Simulation summary

## the reaction Sc(Cp)* → Sc* + (Cp)* on Al/Sc-terminated Al3Sc(111)
r²SCAN+rVV10//rev-vdW-DF2 results
remark: this method puts whole depositions too far uphill
ΔE_rxn (species adsorbed separately): 1.43 eV

## reaction CO* → C* + O* on Al-terminated θ-CuAl2(001) precovered with 10.9 O per nm², 1.46 nm² surface supercell
rev-vdW-DF2 results
remark: the layer has a lower arrangement that the search missed; the saddle has no imaginary mode on a rigid slab; the surface itself rearranges; the layer rearranges into a higher form than its reference, and a lower one may exist; may include a further rebuilding of the surface; the saddle is mainly another motion than the bond's breaking
carbon-oxygen distance in the activated complex (bond being broken): 1.43 Å
net charge on the adsorbate at the saddle point (Bader partitioning): -2.45 e
ΔE_ZPE‡ for the forward reaction: -0.02 eV

## the gas-phase ion-pair formation e⁻ + SiMe(NH2) → Si(NH2)⁺ + CH3⁻ + e⁻
ωB97M-V//ωB97X-D3(BJ) results
remark: not checked against measurements
thermodynamic threshold energy at 0 K: 9.75 eV

## an isolated pair of neutral B and Ta atoms, lowest electronic state found, spin-unrestricted
scalar-relativistic r²SCAN results
net number of unpaired electrons at 1.5 Å: 2
net number of unpaired electrons at 1.6 Å: 2
net number of unpaired electrons at 1.8 Å: 4

## one Re atom on suspended graphene containing a single C vacancy
RPBE on r²SCAN+rVV10 geometries results
remark: the same calculation in r2SCAN+rVV10 missed its lab check; a second code binds it more weakly
depth of the deepest binding site below the free-atom energy (positive if bound): 7.39 eV
ΔE_TS for atom permeation, referenced to the gas-phase atom: -3.57 eV

## unimolecular decomposition of CHCl3(g) to CCl3(g) and H(g)
r²SCAN-D4//ωB97X-D3(BJ) results
remark: not checked against measurements
bond cleavage energy at 0 K: 3.68 eV

## an O vacancy near the interface of amorphous HfO2 on amorphous In2O3, 6.5 Å into the amorphous In2O3 from interface 1, at a site bonded to 4 In
HISS results
remark: one site in one model; one charge is only metastable; the glass itself may hold the carrier; a lower structure may be missing; the same calculation in HSE06 missed its lab check
(+2/0) charge transition level above the a-In2O3 VBM: 3.21 eV

## gas-phase protolysis Rh(Me-amd)(CO)2 + CH3OH → Rh(CH3O)(CO)2 + HMe-amd, HMe-amd: N,N'-dimethylacetamidine, Me-amd: N,N'-dimethylacetamidinate
PBE0-D3(BJ)//ωB97X-D3(BJ) results
remark: the same calculation in ωB97M-V missed its lab check on activation energies; the saddle lies below the separated products
activation enthalpy at 298 K relative to the separated reactants on the singlet surface: 16.8 kJ mol⁻¹

## hydroxylated monoclinic HfO2 (001) surface with 7.6 bridging OH/nm², after uptake of 0.9 HCl/nm², surface unit cell of 1.05 nm²
r²SCAN+rVV10 results
number of severed backbonds in the slab cell: 0.0

## CH3C(CH2)CH2* → CH3C(CH)CH2* + H* on W(110)
rev-vdW-DF2 results
carbon-hydrogen distance in the activated complex (bond being broken): 1.74 Å
magnitude of the TS imaginary frequency with the slab atoms held fixed: 701 1/cm
net charge on the adsorbate at the saddle point (Bader partitioning): -1.15 e
ΔE_ZPE‡ for the forward reaction: -0.14 eV

## interstitial H in amorphous Ga2O3, 180-atom sample no. 6
HSE06 + transition-state theory with r²SCAN prefactors results
remark: a learned potential made the glass; the activation energy is too high, to judge by measurements
activation energy of the defect diffusion coefficient, charge +1, 100–400 °C: 1.58 eV
log10 of the diffusion pre-exponential factor D_0 in cm²/s, charge state +1, 100 to 400 °C: -1.9

## a-MgSiO3, reaction Mg-O + H2O → Mg-OH + H-O of one molecule with one Mg-O bond, at one 1.99 Å bond picked as typical, with the attacked Mg bonded to 5 O, and the leaving O to 1 Si and 2 Mg at angles of 121° and 145° to the bond, in the product
r²SCAN+rVV10 results
remark: a learned potential made the glass; other bonds change too; the attacked bond doesn't fully break; the product is barely a minimum
distance between the attacked Mg and the leaving O: 2.43 Å
Mg–O_mol distance at the attacked Mg: 2.03 Å
distance between the attacking molecule's oxygen and the transferring hydrogen: 2.03 Å
O(leaving)–H(transferred) distance: 0.98 Å

## reaction AlCpCl* → Al(Cp)* + Cl* on Al-terminated Al3Ti(110)
harmonic transition-state theory on RPBE//rev-vdW-DF2 results
log10 of the rate constant of the forward reaction in s⁻¹ at 200 °C: 10.7
log10 of the rate constant of the forward reaction in s⁻¹ at 300 °C: 11.0
log10 of the rate constant of the forward reaction in s⁻¹ at 400 °C: 11.3
log10 of the reverse rate constant in s⁻¹ at 300 °C, per site at unit coverages: 11.2

## a free-standing (110) film of 10 cation layers cut from rock salt (Fm-3m) MgO, 2×2 cell, with 1 H2O taken up on each face per 50 Å² cell
one-shot HSE06 on r²SCAN+rVV10 orbitals and geometries results
remark: not checked against measurements; sensitive to the arrangement of H
ionisation energy minus that of the adsorbate-free film (taken from the bulk valence band edge, mean of both sides): 0.02 eV

## amorphous InGaZnO_x (In/Ga/Zn molar ratio 5/1/6), O atom (bonded to 3 In and 1 Zn at 1.98 to 2.27 Å), sample 1, generated by quenching, no defect introduced
HSE06 on r²SCAN geometries results
remark: such values missed their lab check; a learned potential made the glass
¹⁷O NMR quadrupolar coupling parameter C_Q: 2.89 MHz

## gaseous B(OH)2, name: dihydroxoboron
B2GP-PLYP-D3(BJ)//ωB97X-D3(BJ) results
remark: not checked against measurements
vertical ionization potential: 8.47 eV
adiabatic ionisation potential (AIP): 6.74 eV
VEA: 0.18 eV
AEA: 0.40 eV
vertical electron detachment energy of the anion: 0.71 eV

## wurtzite GaN (P63mc), vacancy of N next to interstitial H, net spin 0 μB at charge +2 and 1 μB at charge +1
DD-r²SCAN results
remark: one charge is never the lowest (negative U); such values missed their lab check
vertical optical transition energy for electron ionization at q = +1: 2.28 eV
vertical emission energy for radiative hole capture at charge state +1: 1.41 eV

## polar orthorhombic Hf0.5Zr0.5O2 (space group Pca2₁), (011) film, equibiaxial strain +3%, one SQS realization, cell contents Hf16Zr16O64
r2SCAN results
remark: not checked against measurements
lattice parameter a: 5.425 Å
b-axis length: 5.067 Å
lattice parameter c: 5.114 Å

## gaseous SiMeEt⁻, doublet, anion of: ethyl(methyl)silicon
ωB97X-D3(BJ) results
Si partial atomic charge (Hirshfeld): -0.37 e
Hirshfeld (stockholder) charge of the coordinated methyl group: -0.30 e
q_Hirshfeld(Et): -0.34 e
spin population (Hirshfeld) of the silicon atom: 0.80
spin population on the CH₃ ligand from Hirshfeld analysis: 0.09
Hirshfeld spin on the Et ligand: 0.11

## Ti(NH2)Cl4* → Ti(NH2)Cl3* + Cl* on N/Ti-terminated TiN(100)
optB88-vdW//rev-vdW-DF2 results
remark: the same calculation in rev-vdW-DF2 missed its lab check
activation energy from the adsorbed reactant: 0.70 eV

## H adsorbed on Al-terminated RuAl(100), 1.4 hydrogen atoms per square nanometre, energetically most favourable site
rev-vdW-DF2 results
signed vertical distance of H above the clean slab's top atoms: 1.92 Å
distance between H and the closest Al atom: 1.62 Å
Bader charge on H: -0.74 e

## anatase TiO2 with 2 Mg for Ti and 2 O vacancies in 8 formula units, lowest arrangement found, stress-free, space group P21, the ideal anatase cell's axes a ≤ b
PBEsol results
remark: not checked against measurements; the anatase cell is probably only metastable; the anatase cell is partly reconstructed; includes local shifts around the defects
mean polar displacement Δ_Ti along a: 0.000 Å
mean polar off-centring of titanium along the b axis: 0.000 Å
mean polar displacement Δ_Ti along c: 0.008 Å
ionic polarization P_ion (nominal charges): 11.6 μC/cm2

## Al-terminated D022 Al3Ta(001) with a flat, clean surface, primitive surface cell
PBEsol + Boltzmann transport results
remark: the same calculation in r2SCAN missed its lab check on pure metals
diffuse scattering fraction 1 - p (0 for specular scattering): 0.028
slope of film resistivity versus inverse thickness per surface, thick-film limit: 2.65 μΩ cm nm
pre-relaxation diffuseness 1 - p of electron scattering (0 if perfectly specular): 0.015
excess resistivity × film thickness per surface, thick-film limit, assuming completely diffuse surface scattering: 92.87 μΩ cm nm

## the reaction CH3C(C)CHC(C)CH3* → CH3C(C)CHCCH3* + C* on Ru(0001)
r²SCAN+rVV10//rev-vdW-DF2 results
remark: the same calculation in rev-vdW-DF2 missed its lab check
activation energy from the adsorbed reactant: 1.68 eV